First-principles data

At the r2SCAN+rVV10 level, C8H18MnN16O6 [No. 2] shows a volume of 9.3 Å³ per atom. At the r2SCAN+rVV10 level, PbSn3Po4 [Cmmm] shows a volume of 34.5 Å³ per atom. At the DFT-r2SCAN level, Ca8AlSn2 [No. 71] shows a volume of 31.7 Å³ per atom. According to DFT-r2SCAN, La2ScPd4Si3 [P-4m2] has a volume of 19.3 Å³ per atom.